First-principles data

formula; symmetry; method; result
CmSiS3; P21/c; DFT-r2SCAN; m_e* 26.00 m_e
InTiNbO6; P-31c; DFT-r2SCAN; "m*_DOS (electrons) 1.6 m_e; conduction-band effective DOS at 300 K 5e+19 cm⁻³; energy distance from the lowest conduction band to the next 0.38 eV; effective mass of holes 2.2 m_e; density-of-states mass m_d* for holes 8.6 m_e; N_V (300 K) 6.3e+20 cm⁻³"
RbK2TbV2O8; P-3m1; DFT-r2SCAN; "m_e* (∥ ab) 1.3 m_e; effective electron mass in the c direction 3.5 m_e"
KBiIn2Cl6; R3; r2SCAN shifted to the HSE06 gap with spin–orbit coupling; "ordinary-ray index of refraction at a wavelength of 589 nm 2.12; refractive index for 589 nm light polarised parallel to the c-axis 2.10"